crystal, space group, method, remark, result
CoMnCrO4, C2/c, r²SCAN+U, -, largest atomic moment 3.34 μB; magnetisation 0.63 T; lead of parallel spins over the best other order -50 meV per magnetic atom
tetragonal MnPt₂Be, "I4/mmm, tetragonal", DFT (r2SCAN), -, largest atomic moment 3.87 μB; magnetisation 0.00 T; size of the spin polarisation at Fermi level 0.0 %; lead of parallel spins over the best other order -96.8 meV per magnetic atom
monoclinic TlMn₂CrO₆, "Cm, monoclinic", r²SCAN+rVV10, the magnetic order is undecided, largest atomic moment 2.48 μB; magnetisation 0.25 T; lead of parallel spins over the best other order -17 meV per magnetic atom
tetragonal NaNiO, "I4/mmm, tetragonal", DFT (r2SCAN), the magnetic order is undecided, largest atomic moment 0.85 μB; magnetisation 0.27 T; size of the spin polarisation at Fermi level 100 %; lead of parallel spins over the best other order 0.0 meV per magnetic atom
orthorhombic Ba₄CrO₅, "Cmcm, orthorhombic", r²SCAN+U, -, largest atomic moment 2.86 μB; magnetisation 0.00 T; lead of parallel spins over the best other order -128 meV per magnetic atom
rhombohedral Rb₃Mo₂Br₉, "R3m, rhombohedral", r²SCAN+rVV10, -, largest atomic moment 2.11 μB; magnetisation 0.16 T
monoclinic CoPdCl₄, "P2/m, monoclinic", r²SCAN+rVV10, -, largest atomic moment 2.59 μB; magnetisation 0.00 T; lead of parallel spins over the best other order -2 meV per magnetic atom
cubic potassium hexachlorotantalate(IV), "Fm3̄m, cubic", DFT (PBE), -, largest atomic moment 0.54 μB; magnetisation 0.04 T; size of the spin polarisation at Fermi level 100 %; lead of parallel spins over the best other order 27 meV per magnetic atom
orthorhombic TiNiBe, "Cmcm, orthorhombic", DFT (r2SCAN), the magnetic order is undecided, largest atomic moment 0.37 μB; magnetisation 0.15 T; size of the spin polarisation at Fermi level 33 %; lead of parallel spins over the best other order 3 meV per magnetic atom
triclinic Li₂Co₅F₁₂, "P1̄, triclinic", DFT (PBE), -, largest atomic moment 2.54 μB; magnetisation 0.47 T; lead of parallel spins over the best other order -12 meV per magnetic atom
monoclinic AgCdF₅, "C2/c, monoclinic", DFT (r2SCAN), -, largest atomic moment 0.85 μB; magnetisation 0.00 T; lead of parallel spins over the best other order -88 meV per magnetic atom
triclinic MgPuO₂(OH)₄·2H₂O, "P1̄, triclinic", r²SCAN+rVV10, the magnetic order is undecided, largest atomic moment 1.71 μB; magnetisation 0.15 T; lead of parallel spins over the best other order 0.0 meV per magnetic atom
tetragonal SrCrCl₄, "I4/mcm, tetragonal", r²SCAN+U+rVV10, -, largest atomic moment 3.43 μB; magnetisation 0.00 T; lead of parallel spins over the best other order -7 meV per magnetic atom
monoclinic IrOF₄, "C2/c, monoclinic", r²SCAN+rVV10, -, largest atomic moment 0.97 μB; magnetisation 0.00 T; lead of parallel spins over the best other order -103 meV per magnetic atom
hexagonal KCr₄S₈, "P6̄m2, hexagonal", DFT (PBEsol), -, largest atomic moment 0.51 μB; magnetisation 0.04 T; lead of parallel spins over the best other order -4 meV per magnetic atom
tetragonal Fe₂AuF₃, "I4̄m2, tetragonal", r²SCAN+U, -, largest atomic moment 3.35 μB; magnetisation 0.00 T; lead of parallel spins over the best other order -47 meV per magnetic atom